Computed values

[HSE] Sc2TeSe (space group R3m), I substituting for Te, 25% I: D(E) averaged from about 0.4 eV below to about 0.4 eV above EF = 0.368 states/eV per atom
[LDA] Ti5Ir3 (space group P4/mmm, no. 123): D(E) averaged from about 0.4 eV below to about 0.4 eV above EF = 0.785 states/eV per atom
[LAK] InSb2AlAs4 (space group I-4, no. 82): D(E) averaged from about 0.4 eV below to about 0.4 eV above EF = 0.380 states/eV per atom
[HISS] LiUFe4P4 (space group Cmmm), S substituting for P (site 1 of 2), 25% S: D(E) averaged from about 0.4 eV below to about 0.4 eV above EF = 0.262 states/eV per atom